Computed values

formula	space group	system	functional	remark	a_iso(²⁷Al) [MHz]	axial part b of the aluminum-27 hyperfine interaction (A∥ = A_iso + 2b) [MHz]
α-Al2O3	R-3c	N_O defect, charge 0, spin 1/2, about C2 symmetry, nucleus: Al with 5 O at 1.86 to 2.00 Å and 1 N at 1.89 Å, 1.89 Å from the atom with the most spin, mean of 2 alike	PBEsol on HSE06 geometries	the isotropic part lacks core polarization	-18.6	1.50